1. amorphous ternary Ga-Zn-O oxide, Ga:Zn = 1:5 by atom count: HSE06 (remark: a learned potential made the glass; this method's gaps are too narrow, to judge by measurements; larger cells give narrower gaps) calculated gap measured between the tail states 2.52 eV